When HfW2NbSi4 in Pmm2 is calculated with MS1 (remark: doubtful: it includes the strain energy of another functional's geometry), the formation energy per atom is -0.1 eV per atom. When Cu2ZnSiS4 in Pmn21 is calculated with r²SCAN, the formation energy per atom is -0.7 eV per atom. We ran MACE-MPA-0 (machine-learned potential) on CaIn2TiO6 in R3 and found that its formation energy per atom is -2.4 eV per atom. When HfV2C2 in R-3m is calculated with PET-MAD-S 1.6 (machine-learned potential), the formation energy per atom is -0.7 eV per atom. We ran PET-OMat-S (machine-learned potential) on LuSc₂S₄ in #12 and found that its formation energy per atom is -2.0 eV per atom. When HfWTi₂C₄ in #160 is calculated with GGA-PBEsol, the formation energy per atom is -0.7 eV per atom. When Ag₂Cd₂I₅Cl in #8 is calculated with PET-OMAD-S (machine-learned potential) (remark: doubtful: it relaxed to a cell whose proportions differ from the given one's by over 8%), the formation energy per atom is -0.6 eV per atom. When ZrNbSb in #139 is calculated with OFR2, the formation energy per atom is -0.6 eV per atom.